First-principles data

* ScInGa2O6 in P-3m1: DFT-PBEsol formation energy -2.30 eV per atom
* monoclinic K2Ag2SiGeO6 in C2, monoclinic: DFT-PBEsol formation energy -1.56 eV per atom
* rhombohedral Al2B3As5 in R3m, rhombohedral: DFT-PBE (remark: doubtful: it includes the strain energy of another functional's geometry) formation energy 0.03 eV per atom
* HfNi3 in P63/mmc: SevenNet-0 (machine-learned potential) formation energy -0.52 eV per atom